[HISS] NaCrS2 (P-3m1): magnetic moment per atom = 0.75 μ_B/atom
[PET-OMat-S (machine-learned potential)] orthorhombic Al2CoPd6 (Fmmm), -1% (001) biaxial strain: energy relative to the unstrained structure = 1.910 meV/atom, average in-plane stress (σxx + σyy)/2 (tensile > 0) = -2.194 GPa